Calculated properties

crystal & symmetry & case & method & volume [Å³/atom] \\
\hline
TeMoO$_6$ & #25 & at 12 GPa & DFT (PBE) & 13.2 \\
AgCu$_2$Al & #187 & - & DFT (PBEsol) & 13.7 \\